First-principles data

Task: estimate the PET-MAD-S 1.6 (machine-learned potential) result for TiIr2 (Pnma).
Answer: lowest optical phonon at the zone centre (negative if imaginary) 62.05 cm⁻¹

Task: estimate the r2SCAN+D3(BJ) result for ZrSe2O6 (P-3m1) (-3% biaxial strain in the (0001) plane).
Answer: lattice constant a 5.393 Å, lattice constant c 5.539 Å, density 4.108 g/cm³, mean distance to the nearest neighbour 1.720 Å, shortest distance from O to its first shell of neighbours 1.679 Å and longest distance from O to its first shell of neighbours 1.679 Å
As measured, unstrained ZrSe2O6 (phase not stated) has a density of 4.3 g/cm³.

Task: estimate the PBEsol result for CsRbAg6Te4 (C2/m) (-1.6% uniaxial strain along [001]).
Answer: volume 36 Å³/atom

Task: estimate the DD-r2SCANH result for CS14 (R-3m) (at 6 GPa).
Answer: theoretical band gap 3.3 eV

Q: What does HSE06 give for FePt2Co (Pmmm)?
A: The net magnetic moment is 1.6 μB/atom.

Q: What does HSE06 give for SrN6 (P21/m) (+1.5% uniaxial strain along [100], other dimensions held)?
A: The onset of strong absorption (10 per μm) is 5.621 eV, the reflectance at 589 nm is 10.01 %, the refractive index at 589 nm is 1.926, the extinction coefficient at 589 nm is 0.000, the refractive index at 193 nm is 3.201 and the extinction coefficient at 193 nm is 1.495.

Task: estimate the PBEsol result for MgZnPI (Pmm2) (remark: doubtful).
Answer: hole mass (harmonic mean over directions) 0.638 m_e

Q: What does LDA give for SnGeSe2 (Pm) (-0.75% uniaxial strain along [010])?
A: The hole mass (harmonic mean over directions) is 0.329 m_e.